Simulation summary

a slab model of the antipolar orthorhombic Pbca HfO2 (100) surface (free-standing, 6 cation layers) (indexed with a = 10.0 Å, b = 5.2 Å, c = 5.0 Å, O adatoms in a peroxo configuration, 2 per 26 Å² cell on each face) was studied in r2SCAN+rVV10 (remark: not checked against measurements), where its γ_surf (mean of both faces, relative to the crystal and free O2 at 0 K) equals 2.42 J m-2, its E_form from bulk monoclinic P21/c and free molecular O2 at 0 K equals 686.3 meV per cation, its energy of the parent bulk crystal relative to the bulk monoclinic (P21/c) phase equals 24.0 meV per cation, its oxygen adsorption energy E_ads per adatom in the peroxo configuration, with respect to the clean film and O2 (exothermic if negative) equals 0.042 eV, its absolute vacuum-level difference between the two surfaces equals 1.33 eV and its IE shift vs. bare film (from bulk E_v, avg. of both faces) equals 1.07 eV.
Within one-shot HSE06 on r2SCAN+rVV10 orbitals and geometries, a free-standing ZrO2 slab (parent phase: polar orthorhombic Pca21, orientation: (110), cation layers: 8) (polar axis: c, surface substitution: one O by 2 F, substitutions per face: 3, cell area: 37 Å²) (remark: not checked against measurements; it may have no barrier to the lower form; only metastable) is found to have a γ_surf (mean of both faces, relative to the crystal and free HF and H2O at 0 K) of -0.82 J m-2, a total energy referenced to the monoclinic (P21/c) bulk crystal and isolated HF and H2O at T = 0 K of -174.2 meV per cation, an energy of the exchange reaction between the bare film and HF, evolving H2O, per O replaced by 2 F (negative if exothermic) of -1.815 eV and an IE shift vs. bare film (from bulk E_v, avg. of both faces) of 3.47 eV.
an unsupported 5-cation-layer Hf0.5Zr0.5O2 (101) slab cleaved from the tetragonal P42/nmc phase (4 H2O adsorbed on each side of the slab per 45 Å² cell, Hf and Zr on alternating planes, indexed to a 3.6 × 3.6 × 5.2 Å bulk cell) was studied in one-shot HSE06 on r2SCAN+rVV10 orbitals and geometries (remark: the same calculation in r2SCAN+rVV10 missed its lab check; it may have no barrier to the lower form; only metastable), where its γ_surf (mean of both faces, relative to the crystal and free H2O at 0 K) equals -0.18 J m-2 and its reaction energy per H2O taken up by the bare film (negative if exothermic) equals -0.955 eV.